First-principles data

Compound, Case, Method, Remark, Log10 of the uptake rate on oxidised W over that on SiO2 (250 °C)
"W native oxide (a-WO3 model, OH coverage 4.1 nm⁻²) versus a-SiO2 (OH coverage 4.1 nm⁻²)", "initial uptake of MoCl5 after the inhibitor bis(dimethylamino)dimethylsilane (100 Pa; a layer with a one-molecule gap in each cell wherever it stays), p_precursor = 10 Pa", transition-state theory on r²SCAN+rVV10 (no better than guessing on published processes), "this method missed its lab check on sticking probabilities; first steps on ideal surfaces, not a film's selectivity; one patch of a glass that a learned potential made; the slab has a lower form; this approach missed its lab check on selectivity; uptake on oxidised W is rough", 4.9